DFT results

Formula & Symmetry & Theory & Remark & Mixing enthalpy with respect to I4/mcm SrHfO$_{3}$ and I4/mcm SrZrO$_{3}$ [meV/atom] \\
\hline
Sr$_{2}$HfZrO$_{6}$ & #87 & HSE06 & doubtful: the cell and its end members may not have kept one structure & 0.109 \\